[r2SCAN+U] Ba5Cr5O14 in P-3m1: mean atomic volume = 14.2 A^3/atom